[r²SCAN] tetragonal MgFe3As2 (P4mm): E_form = -0.17 eV/atom